Computed values

Zr3HfO8 [P4/mmm] by SevenNet-l3i5 (machine-learned potential) → V/N 11 Å^3/atom